## triiron tetraoxide (Fe3O4) (I41/amd), double counting: following, kelvin: 600
PBEsol+DMFT at 600 K, paramagnetic results
largest persistent on-site moment along one axis in the paramagnetic DMFT solution: 4.8 Bohr magnetons
largest equal-time local moment ⟨m_z²⟩^(1/2) from dynamical mean-field theory (DMFT): 4.77 Bohr magnetons

## dolomite-type LuCr(BO3)2, double counting: following, kelvin: 600
PBEsol+DMFT at 600 K, paramagnetic results
largest persistent on-site moment along one axis in the paramagnetic DMFT solution: 3.0 Bohr magnetons
largest equal-time local moment ⟨m_z²⟩^(1/2) from dynamical mean-field theory (DMFT): 3.10 Bohr magnetons

## Li2MnCl4 (Imma), double counting: following, kelvin: 600
PBEsol+DMFT at 600 K, paramagnetic results
largest persistent on-site moment along one axis in the paramagnetic DMFT solution: 4.9 Bohr magnetons

## gamma-dicobalt silicate, double counting: fixed, kelvin: 600
PBEsol+DMFT at 600 K with a fixed double counting, paramagnetic results
largest persistent on-site moment along one axis in the paramagnetic DMFT solution: 2.8 Bohr magnetons
largest equal-time local moment ⟨m_z²⟩^(1/2) from dynamical mean-field theory (DMFT): 2.84 Bohr magnetons

## copper zinc oxide (CuZnO2) (P-4m2), double counting: following, kelvin: 600
PBEsol+DMFT at 600 K, paramagnetic results
largest persistent on-site moment along one axis in the paramagnetic DMFT solution: 0.8 Bohr magnetons
largest equal-time local moment ⟨m_z²⟩^(1/2) from dynamical mean-field theory (DMFT): 0.94 Bohr magnetons

## Ca2CuO3 (Pmmm), double counting: following, kelvin: 600
PBEsol+DMFT at 600 K, paramagnetic results
largest persistent on-site moment along one axis in the paramagnetic DMFT solution: 0.5 Bohr magnetons
largest equal-time local moment ⟨m_z²⟩^(1/2) from dynamical mean-field theory (DMFT): 0.85 Bohr magnetons

## lithium technetium bromide (Li2TcBr6) (C2/m), double counting: following, kelvin: 600
PBEsol+DMFT at 600 K, paramagnetic results
largest persistent on-site moment along one axis in the paramagnetic DMFT solution: 2.8 Bohr magnetons
largest equal-time local moment ⟨m_z²⟩^(1/2) from dynamical mean-field theory (DMFT): 3.05 Bohr magnetons

## alpha-cobaltous iodide (P-3m1), double counting: fixed, kelvin: 600
PBEsol+DMFT at 600 K with a fixed double counting, paramagnetic results
largest persistent on-site moment along one axis in the paramagnetic DMFT solution: 2.3 Bohr magnetons
largest equal-time local moment ⟨m_z²⟩^(1/2) from dynamical mean-field theory (DMFT): 2.41 Bohr magnetons